First-principles data

SiO2(101) (α-cristobalite, 4.9 single silanols/nm²), band of the skeletal bend at CH bonded to two C and Mg (mixed with the bend of CH bonded to two C and Mg; the higher in wavenumber of 2 such; 2 modes per cell) at the reacting site after the step O-SiMe3* + MgCp2 → O-Mg(C5H5)* + Si(C5H5)Me3 (earlier: SiMe3(NMe2) binds at O-H and loses NMe2 as HNMe2), A_cell = 1.6 nm² / rev-vdW-DF2 (remark: not checked against measurements; the product may have lower forms) / out-of-plane IR intensity per cell 0.1 km/mol
bare Ru(0001), band of the symmetric C-H stretch of CH3 bonded to C (2 modes per cell) at the reacting site before the step ZnEt* → Zn* + Et* (earlier: ZnEt2 dissociates at its bond to Et), 1.0 nm² cell / r2SCAN+rVV10 (remark: not checked against measurements) / out-of-plane IR intensity per cell 13 km/mol
OH-terminated amorphous InGaZnO4 (6.9 OH nm⁻²), band of the O-H stretch of hydrogen-bonded OH bonded to Si (one mode per cell) at the reacting site after the step O-SiH2(NEt2)* + H2O → O-SiH2(OH)* + HNEt2 (earlier: SiH2(NEt2)2 binds at O-H and loses NEt2 as HNEt2), A_cell = 1.2 nm² / GGA-PBEsol (remark: not checked against measurements; one small patch, and a learned potential made the glass; the product may have lower forms; rough, from few k-points) / in-plane infrared intensity Ix + Iy per cell 3000 km/mol
hydroxylated m-HfO2(-111) with 2.3 terminal and 2.3 bridging OH groups per nm², band of the antisymmetric Mo-F stretch of F bonded to Mo (one mode per cell) at the reacting site after the step O-H* + MoF6 → O-MoF5* + HF, A_cell = 1.3 nm² / rev-vdW-DF2 (remark: not checked against measurements; other bonds also changed, which the equation doesn't show; the product may have lower forms) / out-of-plane IR intensity per cell 3.5 km/mol